First-principles data

Task: estimate the r²SCAN result for Bi substituting for Sn in TiSnS2Se2 (P3m1) (1 in 4) (remark: doubtful: it includes the strain energy of another functional's geometry).
Answer: substitutional energy 1.5 eV

Q: What does GGA-PBEsol give for a Ge-on-Si substitution (next to 2 Mo, 5 Si and 3 W) in ordered W0.5Mo0.5Si2 (P2_1/m, #11) (1 in 16)?
A: The substitutional energy is 0.7 eV.